Compound & Symmetry & Case & Method & Remark & Result \\
\hline
CuAu-type As$_2$GaIn & - & substitutional Hf on the Ga site ($\mathrm{Hf_{Ga}}$), an ordered alloy, in its lowest form at each charge & HSE06 hybrid DFT & not checked against measurements & shift of the defect formation energy on -1.5% hydrostatic volume change, q = +1, Fermi level pinned at the valence band maximum 80 meV; shift of the defect formation energy on +1.5% hydrostatic volume change, q = +1, Fermi level pinned at the valence band maximum -76 meV; E$_{form}$(ε$_{biax}$ = -2%) − E$_{form}$(ε$_{biax}$ = 0), (001) plane, q = +1, E$_F$ = E$_V$ 216 meV; E$_{form}$(ε$_{biax}$ = +2%) − E$_{form}$(ε$_{biax}$ = 0), (001) plane, q = +1, E$_F$ = E$_V$ -173 meV; change in defect formation energy at -1% strain under uniaxial stress along [100] of the tetragonal cell for charge state +1, Fermi level at the VBM 90 meV; change in defect formation energy at +1% strain under uniaxial stress along [100] of the tetragonal cell for charge state +1, Fermi level at the VBM -18 meV \\
Cu$_2$O & #224 & Mg-vacancy pair ($\mathrm{Mg_{Cu}}$–$\mathrm{V_{O}}$), in its lowest form at each charge & HSE06 hybrid DFT & not checked against measurements & shift of the defect formation energy on -1.5% hydrostatic volume change, q = -1, Fermi level pinned at the valence band maximum -283 meV; shift of the defect formation energy on +1.5% hydrostatic volume change, q = -1, Fermi level pinned at the valence band maximum 238 meV; ΔE$_f$ at -2% biaxial strain in the (001) plane, lowest-energy defect orientation, q = -1, E$_F$ = E$_{VBM}$ -264 meV; ΔE$_f$ at +2% biaxial strain in the (001) plane, lowest-energy defect orientation, q = -1, E$_F$ = E$_{VBM}$ -169 meV; change in defect formation energy at -1% strain under uniaxial stress along [110] for charge state -1, most favorable orientation, Fermi level at the VBM -101 meV; change in defect formation energy at +1% strain under uniaxial stress along [110] for charge state -1, most favorable orientation, Fermi level at the VBM -67 meV \\